Calculated properties

At the DFT-r2SCAN level, Ti$_{8}$C$_{4}$O$_{3}$N (R$\bar{3}$m, #166) shows a reflectance (450 nm) of 29 %, a reflectance (550 nm) of 40 %, a reflectance (633 nm) of 57 % and a reflectance (650 nm) of 60 %.